Calculated properties

| Formula | System | Functional | Remark | Result |
|---|---|---|---|---|
| (100) ScF3 at the fivefold site | ligand transfer F* + SiCl4 → Cl* + SiFCl3, which hands Cl to a top Sc atom (originally bonded to 5 F), 1.62 nm² cell | ωB97M-V//r2SCAN+rVV10 | r2SCAN+rVV10 missed its lab check on barriers | activation barrier (from the adsorbed state) 0.26 eV; transition-state energy (relative to the separated reactants) -0.40 eV; reverse barrier (from the adsorbed products) 0.48 eV |
| (2×1)-reconstructed Si0.5Ge0.5(100) surface with each dimer atom terminated by one hydrogen atom | etch step (*Ge)(*Si)(*SiH)GeF + HF(g) → (*Ge)(*SiH)GeF2 + *SiH (HF breaking the Ge-Si back bond), at the Ge that starts bonded to F at 1.77, Si at 2.40, Si at 2.46 and Ge at 2.44 Å, whose 2.40 Å bond breaks, 1.22 nm² cell | HSE06-D3(BJ)//r2SCAN+rVV10 | r2SCAN+rVV10 missed its lab check on barriers; one random arrangement of the alloy | activation barrier (from the adsorbed state) 2.00 eV; transition-state energy (relative to the separated reactants) 1.51 eV; reverse barrier 1.44 eV |
| β-Si3N4(0001) slab with 6.0 NH2 and 6.0 NH surface sites per nm² | reaction N-AlMe(OiPr)* + N2H4 → N-Al(OiPr)(NHNH2)* + CH4 (co-reactant's ligand exchange; following N-H* + AlMe2(OiPr) → N-AlMe(OiPr)* + CH4; the grafted Al is bonded to one N and two NH2 of the surface), 1.50 nm² cell | HSE06-D3(BJ)//r2SCAN+rVV10 | r2SCAN+rVV10 missed its lab check on barriers; a lower path may exist | activation barrier (largest rise from a minimum to a saddle) 1.30 eV; transition-state energy (relative to the separated reactants) 0.76 eV; reverse barrier (from an intermediate) 2.01 eV |
| α-cristobalite SiO2(101) with 4.9 single silanols per nm² | reaction La-O-H* + GaMe3 → La-O-GaMe2* + CH4 (next cycle's ligand exchange; following O-H* + LaCp3 → O-La(C5H5)2* + CpH and then O-La(C5H5)2* + H2O → O-La(C5H5)(OH)* + CpH and then O-La(C5H5)(OH)* + H2O → O-La(OH)2* + CpH; the grafted La is bonded to two O and two OH of the surface), 1.63 nm² cell | HSE06-D3(BJ)//r2SCAN+rVV10 | r2SCAN+rVV10 missed its lab check on barriers; the starting surface has a lower form | activation barrier (from the adsorbed state) 1.37 eV; transition-state energy (relative to the separated reactants) 0.05 eV; reverse barrier (from the adsorbed products) 1.30 eV |
| clean Si(001)-2×1 | reaction GeH3CH3(g) → GeH2CH3* + H* (dissociative adsorption) at facing atoms of two dimer rows (bare Si and bare Si), 2.36 nm² cell | HSE06-D3(BJ)//r2SCAN+rVV10 | r2SCAN+rVV10 missed its lab check on barriers; a state with two lone dangling bonds may have a lower, spin-polarized form; the saddle may be that of another motion | activation barrier (from the adsorbed state) 0.00 eV; transition-state energy (relative to the separated reactants) -0.79 eV; reverse barrier 1.50 eV |
| clean (2×2)-reconstructed GaN(0001) with gallium adatoms | reaction B(C2H5)3(g) → B(C2H5)2* + C2H5* (dissociative adsorption; B(C2H5)2 goes to the Ga adatom and C2H5 to the Ga rest atom) at an adatom and the nearest rest atom (bare Ga and bare Ga), 1.05 nm² cell | RPBE//r2SCAN+rVV10 | r2SCAN+rVV10 missed its lab check on barriers | activation barrier (from the adsorbed state) 0.80 eV; transition-state energy (relative to the separated reactants) 1.62 eV; reverse barrier 0.47 eV; overall barrier (largest rise from any state to a later one) 1.62 eV |
| pristine bixbyite Y2O3(111) | etch step *OH + *OH → *O + H2O(g) (H2O forming from OH and a neighbouring OH; once the site has reacted with 2 HBr), 1.94 nm² cell | rev-vdW-DF2//r2SCAN+rVV10 | not checked against measurements; the initial surface may have a lower form; the saddle may be that of another motion | activation barrier 2.06 eV; reverse barrier (from the adsorbed products) 0.08 eV |
| bare Cu(111) surface | reaction Si2H6 → SiH3* + SiH3* (dissociative adsorption), 0.88 nm² cell | r2SCAN+rVV10 | this method missed its lab check on barriers; the saddle may be that of another motion | activation barrier (from the adsorbed state) 0.09 eV; transition-state energy (relative to the separated reactants) -1.41 eV; reverse barrier 0.03 eV; overall barrier (largest rise from any state to a later one) 0.09 eV |
| LaF3 surface with (0001) orientation | ligand transfer F* + SOCl2 → Cl* + SOFCl, which hands Cl to a top La atom (originally bonded to 9 F), 1.33 nm² cell | HSE06-D3(BJ)//r2SCAN+rVV10 | r2SCAN+rVV10 missed its lab check on barriers; a lower path may exist | activation barrier (from the adsorbed state) 1.74 eV; transition-state energy (relative to the separated reactants) 0.95 eV; reverse barrier (from the adsorbed products) 1.80 eV; overall barrier (largest rise from any state to a later one, desorption included) 1.74 eV |
| hydroxylated Al2O3(0001) of the α phase, with 15.3 bridging OH groups per nm² | reaction O-H* + TiBr4 → O-TiBr3* + HBr (first ligand exchange), 1.37 nm² cell | rev-vdW-DF2//r2SCAN+rVV10 | r2SCAN+rVV10 missed its lab check on barriers | activation barrier (from the adsorbed state) 0.94 eV; transition-state energy (relative to the separated reactants) -0.21 eV; reverse barrier (from the adsorbed state) 1.18 eV; overall barrier (largest rise from any state to a later one, desorption included) 0.94 eV |
| Y2Si2O7 glass | reaction Si-O + NH3 → Si-NH2 + H-O of one molecule with one Si-O bond, at one 1.61 Å bond picked for a low transition state, with the attacked Si bonded to 4 O, and the leaving O to 1 Si and 2 Y at angles of 120° and 130° to the bond | PBE0-D3(BJ) on r2SCAN+rVV10 geometries | barely checked against measurements; a learned potential made the glass; other bonds change too; probably about 0.2 eV too low, to judge by coupled cluster on molecules; the search is unsure in glasses with a metal; includes the molecule's move from another atom, where it may react more easily; the attacked bond doesn't fully break; a higher saddle may lie on the way | activation barrier (from the molecule's lowest state beside the bond) 1.47 eV |
| bare Rh(111) surface | reaction Ta(NMe2)5 → Ta(NMe2)4* + NMe2* (dissociative adsorption), 0.99 nm² cell | RPBE//r2SCAN+rVV10 | r2SCAN+rVV10 missed its lab check on barriers; crowded by its periodic images; its electronic state is in doubt; r2SCAN+rVV10's magnetism here may be an artefact | activation barrier (from the adsorbed state) 0.05 eV; transition-state energy (relative to the separated reactants) 2.48 eV; reverse barrier 0.05 eV; overall barrier (largest rise from any state to a later one) 2.48 eV |
| clean GaAs(110) surface under +1.5% in-plane strain | reaction PH3(g) → PH2* + H* (dissociative adsorption; PH2 goes to the Ga atom and H to the As atom) at two bonded surface atoms (bare Ga and bare As), 1.39 nm² cell | ωB97M-V//r2SCAN+rVV10 | r2SCAN+rVV10 missed its lab check on barriers | activation barrier (from the adsorbed state) 1.63 eV; transition-state energy (relative to the separated reactants) 0.85 eV; reverse barrier 1.44 eV |
| fluorinated β-Ga2O3(010), with 11.6 F per nm² | ligand transfer F* + SiH4 → H* + SiH3F, which hands H to a top Ga atom (originally bonded to 3 F and 2 O), 1.37 nm² cell | r2SCAN+rVV10 | this method missed its lab check on barriers; the surface is metastable, as it has a lower form | activation barrier (from the adsorbed state) 0.47 eV; transition-state energy (relative to the separated reactants) -0.18 eV; reverse barrier (from the adsorbed products) 0.88 eV; overall barrier (largest rise from any state to a later one, desorption included) 0.87 eV |
| Ge(100)-(2×1), with one OH and one H on each dimer, and every OH on the same side of the row | reaction O-H* + TiCl4 → O-TiCl3* + HCl (first ligand exchange), 1.28 nm² cell | r2SCAN+rVV10 | this method missed its lab check on barriers | activation barrier (from the adsorbed state) 0.73 eV; transition-state energy (relative to the separated reactants) -0.46 eV; reverse barrier (from the adsorbed products) 0.33 eV; overall barrier (largest rise from any state to a later one, desorption included) 0.73 eV |
| HfF4 surface with (100) orientation | ligand transfer F* + Zn(CH3)2 → CH3* + ZnF(CH3), which hands CH3 to a top Hf atom (originally bonded to 6 F), 1.52 nm² cell | HSE06-D3(BJ)//r2SCAN+rVV10 | r2SCAN+rVV10 missed its lab check on barriers; the saddle covers only part of the step; the saddle may be that of another motion | activation barrier (from the adsorbed state) 0.20 eV; transition-state energy (relative to the separated reactants) -0.58 eV; reverse barrier (from the adsorbed products) 0.17 eV; overall barrier (largest rise from any state to a later one, desorption included) 1.90 eV |